[GGA-PBEsol] NaO4I in C2/c, Mg on the Na site, 1 in 4: calculated widest gap in the density of states around E_F = 1.957 eV, calculated energy gap between occupied and unoccupied states = 0.000 eV
[SevenNet-l3i5 (machine-learned potential)] Au2Cu8Si in C2/m: softest optical mode frequency at q = 0 (negative if unstable) = 62.04 cm⁻¹
[HSE] (010) PdCoY4 surface in C2/c, 13.1 Å film: calculated band-gap energy = 0.00 eV
[optB88-vdW] Al3Rh4Mg in P4/mmm, neutral Rh antisite on the Al site (site 2 of 3), 32-atom cell, from the pure elements (remark: doubtful: it includes the strain energy of another functional's geometry): ΔE_f = 3.27 eV